PBEsol gives the (11-20) surface plane of Ga2AlSb3 (P3m1, trigonal) (6.6 Å film) an IP of 4.64 eV.
PBEsol predicts that Sr3Ca5 (I4/mmm) (remark: doubtful: it includes the strain energy of another functional's geometry) has a ΔH_mix from the Fm-3m end members Sr and Ca of 18.35 meV atom⁻¹.
SCAN gives an O-on-F substitution in cubic perovskite caesium cadmium fluoride (16.7% O) a total spin magnetic moment of the cell of 1 μ_B and a maximum local spin moment of 0.791 μ_B.
PBE gives the (100) surface plane of molybdenum digermanide (Pnma, orthorhombic) (9.5 Å film) (remark: doubtful: it includes the strain energy of another functional's geometry) a surface energy γ of 1.74 J/m^2.
LDA predicts that a Si-on-Ga substitution in GaAlPAs (R3m, rhombohedral) (1 in 7) (remark: doubtful) has a total spin magnetic moment of the cell of 0.000 μ_B and a maximum local spin moment of 0.000 μ_B.
r²SCAN+D3(BJ) gives a neutral Sn-on-Se antisite in 1T-stannic selenide (27-atom cell) a calculated E_LUMO − E_HOMO of 0.000 eV.
LDA gives the (100) surface plane of TiSi2-type titanium digermanide (11.2 Å film) (remark: doubtful: it includes the strain energy of another functional's geometry) a surface energy γ of 1.87 J/m^2.
PBE+D3(BJ) gives Cd2MgZnSn4O12 (R3, rhombohedral) (remark: doubtful: the cell and its end members may not have kept one structure) an alloy formation enthalpy from the R3 parent compounds CdZnSn2O6 and CdMgSn2O6 of 0.357 meV atom⁻¹.
PBEsol predicts that the (110) surface of Fe2Ni (Cmme) (4.6 Å film) has a net spin moment of 2.01 Bohr magnetons per atom.
PBE gives a neutral Ga-site vacancy (site 1 of 2) in Ga3AlB2P6 (Cm, monoclinic) (36-atom cell) an average displacement of first-nearest-neighbor atoms away from the defect site of -0.269 Å and a maximum host-atom displacement Δr_max of 0.603 Å.
PET-OMat-S (machine-learned potential) predicts that an ultrathin sheet of ordered Mo0.25W0.75Te2 has a formation energy from the elements of -0.14 eV/atom.
PBEsol predicts that the (110) surface plane of copper (6.3 Å film) has an average nearest-neighbour interatomic distance of 2.453 Å, a distance between the top and bottom atomic planes of the slab of 4.890 Å and a minimum interatomic distance of 2.445 Å.